According to PBEsol, In2Al2P3As [R3m] (+1.5% biaxial strain in the (0001) plane) (remark: without LO-TO splitting) has a top zone-centre optical mode of 428 cm-1.
At the PBEsol level, Ti4Ag [I4/mmm] (remark: without LO-TO splitting) shows a top zone-centre optical mode of 259 cm-1.
According to HSE06, CaPtPb2O6 [Cmmm] (remark: without LO-TO splitting) has a top zone-centre optical mode of 654 cm-1.
At the HSE06 level, Ru2Al3 [I4/mmm] (biaxially strained by -3% in the (110) plane) (remark: without LO-TO splitting) shows a top zone-centre optical mode of 457 cm-1.
At the PET-OMat-S (machine-learned potential) level, ordered AlP0.6Sb0.4 [R3m] (-4.5% biaxial strain parallel to (10-10), zero out-of-plane strain) (remark: without LO-TO splitting) shows a top zone-centre optical mode of 471 cm-1.
At the r2SCAN level, MgTl2Se4 [P-42m] (remark: without LO-TO splitting) shows a top zone-centre optical mode of 289 cm-1.
At the HSE06 level, TiIrPdCu [F-43m] (remark: without LO-TO splitting) shows a top zone-centre optical mode of 237 cm-1.
At the CHGNet 0.3.0+D3(BJ) (machine-learned potential) level, BaZrWO6 [P312] (remark: without LO-TO splitting) shows a top zone-centre optical mode of 733 cm-1.
At the PBEsol level, KLi2F3 [Immm] (+0.8% biaxial strain in the (010) plane) (remark: without LO-TO splitting) shows a top zone-centre optical mode of 457 cm-1.
At the MACE-MPA-0 (machine-learned potential) level, Ag2ZnPbTe4 [I-42m] (remark: without LO-TO splitting) shows a top zone-centre optical mode of 168 cm-1.
According to PBEsol, KAuO2 [Cmcm] (biaxially strained by +1.5% in the (001) plane) (remark: without LO-TO splitting) has a top zone-centre optical mode of 599 cm-1.
According to PBEsol, ZrSi2 [Cmcm] (-1.5% uniaxial deformation along [100]) (remark: without LO-TO splitting) has a top zone-centre optical mode of 452 cm-1.